| formula | space group | functional | result |
|---|---|---|---|
| C<sub>8</sub>H<sub>15</sub>N<sub>3</sub>O<sub>3</sub>S | No. 2 | r²SCAN+rVV10 | electron effective mass at 4° from the normal to the bc plane 4.6 m_0; electron effective mass at 4° from the b axis 10 m_0; effective electron mass at 4° to the ab-plane normal 35 m_0 |
| AcKS<sub>4</sub>Sn | No. 11 | r²SCAN+rVV10 | electron effective mass along b 0.47 m_0; effective mass m<sub>n</sub>* for electrons 8° away from the a axis 0.76 m_0; effective electron mass at 8° to the ab-plane normal 2.1 m_0 |
| Tm<sub>2</sub>(C<sub>2</sub>O<sub>4</sub>)<sub>3</sub>·6H<sub>2</sub>O | No. 2 | r²SCAN+rVV10 | electron effective mass along a direction 6° from [1−10] 3.8 m_0; electron effective mass along a direction 10° from [110] 7.2 m_0; effective electron mass at 3° to the ab-plane normal 22 m_0 |
| Cs2ZnGe2O6 | C2221 | DFT-r2SCAN | electron effective mass along c 0.38 m_0; electron effective mass along b 0.40 m_0; electron effective mass along [100] 0.41 m_0 |
| lithium tantalate | No. 62 | DFT-r2SCAN | electron effective mass along b 0.55 m_0; electron effective mass along [100] 0.80 m_0; electron effective mass along c 0.87 m_0 |
| AgBrCl<sub>2</sub>Li<sub>2</sub> | No. 36 | DFT-r2SCAN | electron effective mass along c 0.45 m_0; electron effective mass along b 0.47 m_0; electron effective mass along [100] 0.51 m_0 |
| Hf<sub>2</sub>N<sub>2</sub>O | No. 1 | DFT-r2SCAN | electron effective mass along a direction 18° from [101] 0.64 m_0; effective mass m<sub>n</sub>* for electrons 22° away from the a axis 0.67 m_0; electron effective mass at 17° from the normal to the ac plane 0.73 m_0 |
| CdFe2I6Cl2 | P-3 | r²SCAN+U+rVV10 | in-plane electron effective mass m*<sub>ab</sub> 3.9 m_0; electron effective mass along c 11 m_0 |
| Rb2Cu2NpTe4 | C2/m | r²SCAN+rVV10 | effective mass m<sub>n</sub>* for electrons 3° away from the a axis 1.2 m_0; electron effective mass along b 6.5 m_0; effective electron mass at 3° to the ab-plane normal 16 m_0 |
| Rb2PtP2 | Cmcm | r²SCAN+rVV10 | electron effective mass along [100] 0.53 m_0; electron effective mass along c 1.5 m_0; electron effective mass along b 1.9 m_0 |
| Au<sub>4</sub>P<sub>10</sub>Pb | No. 160 | DFT-r2SCAN | in-plane electron effective mass m*<sub>ab</sub> 0.23 m_0; electron effective mass along c 0.31 m_0 |
| CsCrP2O2Se5 | P1 | r²SCAN+rVV10 | electron effective mass along a direction 7° from [1−10] 1.4 m_0; electron effective mass along a direction 13° from [110] 5.2 m_0 |
| In<sub>2</sub>Li<sub>2</sub>SSe<sub>3</sub> | No. 5 | r²SCAN+rVV10 | electron effective mass along a direction 22° from [10−1] 0.26 m_0; electron effective mass along b 0.27 m_0; electron effective mass along a direction 23° from [101] 0.30 m_0 |
| LiO<sub>4</sub>SiY | No. 62 | DFT-r2SCAN | electron effective mass along [100] 0.59 m_0; electron effective mass along b 0.62 m_0; electron effective mass along c 0.63 m_0 |
| O<sub>20</sub>PaTh<sub>9</sub> | No. 2 | DFT-r2SCAN | electron effective mass along a direction 17° from [011] 7.1 m_0; effective mass m<sub>n</sub>* for electrons 2° away from the a axis 14 m_0 |
| Br<sub>4</sub>CuRb<sub>2</sub> | No. 123 | r²SCAN+rVV10 | in-plane electron effective mass m*<sub>ab</sub> 9.2 m_0 |